hybrid DFT (HSE06) predicts that an O atom (bonded to 4 Hf at 2.13 to 2.28 Å; 4.8 Å into the amorphous HfO2 from the interface) in a stack of amorphous HfO2 on amorphous In2O3 (remark: one small model of the interface) has a ground-state intrinsic atomic orbital (IAO) charge on the oxygen atom of -0.78 e.
rev-vdW-DF2 predicts that solid Hf(C7H13N2)2(NMe2)2 (C7H13N2 has SMILES CN=C(C)C=C(C)[N-]C) (molecular crystal, space group P21/c, 4 formula units per primitive cell, hypothetical packing copied from the Zr analogue) has a ρ_calc of 1.623 g/cm^3 and a unique-axis length of 13.149 Å.
ωB97M-V//ωB97X-D3(BJ) gives the gas-phase dissociative electron attachment e⁻ + SeH(SMe) → SeH⁻ + SMe (remark: not checked against measurements) an Eth (thermochemical, 0 K) of 0.22 eV.
rev-vdW-DF2 gives the band of the bend of SiH bonded to three C (6 modes per cell) at the reacting site before the step SiH4(g) → SiH3* + H* (at two bonded surface atoms (bare Si and bare C)) on otherwise hydrogen-terminated 4H-SiC(112̄0) surface (1.1 nm² cell) (remark: less sure, as it couples to atoms that were held) an intensity-weighted mean harmonic frequency of 771 1/cm.
DFT (r2SCAN) predicts that HfNiAl (P-62m) (r2SCAN structure) has a ballistic conductance per unit area across the (0001) plane of 0.595 ×10¹⁵ S/m², a ballistic conductance per unit area across the (101̄0) plane of 0.118 ×10¹⁵ S/m², a ballistic conductance per unit area across the (112̄0) plane of 0.117 ×10¹⁵ S/m² and a ballistic conductance per unit area across the (101̄1) plane of 0.523 ×10¹⁵ S/m².
RPBE//rev-vdW-DF2 gives atomic Ni adsorbed on Al/Ni-terminated NiAl(110) precovered with 7.5 Al(CH3) per nm² (0.94 nm² cell) (remark: the same calculation in rev-vdW-DF2 missed its lab check on clean surfaces) a formation energy relative to Ni(s) of -0.34 eV and an adsorption energy relative to that on the clean surface (positive = destabilized) of -1.21 eV.
DD-RSH-CAM gives interstitial Ni in wurtzite CdSe (P63mc) a nearest-neighbour distance dNN of Ni (neighbour: Se), charge +2 of 2.66 Å and a nearest-neighbour distance dNN of Ni (neighbour: Se), charge +1 of 2.39 Å.
PBE0-D3(BJ)//ωB97X-D3(BJ) predicts that the gas-phase dissociative ionization e⁻ + GaMe3(NMe3) → GaMe2(NMe3) + CH3⁺ + 2 e⁻ (remark: not checked against measurements) has an Eth (thermochemical, 0 K) of 13.23 eV.
hybrid DFT (HSE06) predicts that the Va_{Hf}–Va_{O} complex in ordered Hf₀.₅Zr₀.₅O₂ (Pc) (an ordered alloy, in its lowest form at each charge) (remark: not checked against measurements) has a ΔEf (q = -2, EF = E_VBM) at a hydrostatic volume change ΔV/V0 = -1.5% of 114 meV, a ΔEf (q = -2, EF = E_VBM) at a hydrostatic volume change ΔV/V0 = +1.5% of -123 meV, a strain-induced shift in formation energy under -2% in-plane biaxial strain on (001), q = -2, EF = E_VBM of -114 meV, a strain-induced shift in formation energy under +2% in-plane biaxial strain on (001), q = -2, EF = E_VBM of -90 meV, a formation energy change ΔE_form at the VBM for defect charge -2 (uniaxial stress ∥ [100], -1% strain) of -36 meV and a formation energy change ΔE_form at the VBM for defect charge -2 (uniaxial stress ∥ [100], +1% strain) of 16 meV.
harmonic transition-state theory on optB88-vdW//rev-vdW-DF2 gives *BH₂F → *BH₂ + *F over Rh(111) (remark: the same calculation in rev-vdW-DF2 missed its lab check on barriers; the path may rise further; only an estimate, as no saddle converged) a log10 k_fwd (s⁻¹) at 200 °C of 12.2, a log10 k_fwd (s⁻¹) at 300 °C of 12.2, a log10 k_fwd (s⁻¹) at 400 °C of 12.2, a log10 of the reverse rate coefficient in s⁻¹ per surface site at 300 °C, for unit coverages of the reacting species of 10.2 and a log10 of the probability of reaction per surface impingement from the gas at 300 °C of -0.4.
DFT-LDA predicts that monoclinic (P21/c) Hf0.5Zr0.5O2 with Sr on 3.12% of the cation sites and compensating vacancies on 1.56% of the O sites (clamped to the polar phase's (001) plane at -3% biaxial strain, in its own lowest orientation, one quasi-random Zr16Hf15SrO63 cell) (remark: not checked against measurements) has a shortest axis of the pseudocubic unit cell of 4.853 Å, an intermediate pseudocubic lattice parameter of 5.051 Å and a largest pseudocubic lattice parameter of 5.364 Å.
DD-PBE0 on HSE06 geometries gives the N_{O}–Va_{O} complex in alpha-aluminum oxide (R3̄c) (charge +2, spin 1/2, about C1 symmetry, nucleus: N with 4 Al at 1.86 to 2.21 Å, part of the defect and with the most spin) an a_iso(¹⁴N) of 23.5 MHz, a ¹⁴N anisotropic hyperfine constant b (A∥ = a + 2b) of 39.0 MHz, a quadrupolar coupling constant CQ for nitrogen-14 of 5.64 MHz and a ∫(ρ↑ − ρ↓) dV over the atom's Voronoi cell of 0.833 electrons.
ωB97M-V/SMD//B3LYP-D4 with 12 explicit outer waters gives [MnO₄]²⁻ dissolved in water (tetrahedral, doublet) an average summed intrinsic atomic orbital charge of the outer-sphere waters of -0.51 e.
harmonic transition-state theory on optB88-vdW//rev-vdW-DF2 predicts that the Al(C₂H₅)₂I* fragmentation step giving Al(C₂H₅)I* + C₂H₅* on an Al₃Sc(111) slab with an Al/Sc mixed termination (remark: the same calculation in rev-vdW-DF2 missed its lab check on barriers) has a log10 of the reverse rate coefficient in s⁻¹ per surface site at 300 °C, for unit coverages of the reacting species of 7.7 and a log10 of the probability of reaction per surface impingement from the gas at 300 °C of 0.0.
r2SCAN+rVV10 gives a slab model of the monoclinic ZrO₂ (010) surface (P21/c, free-standing, 6 cation layers) (at +1.5% biaxial strain, bare) (remark: not checked against measurements) a magnitude of the in-plane cation–anion polar displacement at the film center of 0.078 Å and an out-of-plane cation–anion polar displacement magnitude δ⊥ at the film center of 0.000 Å.
r2SCAN-D4//ωB97X-D3(BJ) gives the removal of one fluorine atom from an isolated YFCl₂ molecule to leave YCl₂ (remark: not checked against measurements) a bond cleavage energy at 0 K of 6.79 eV.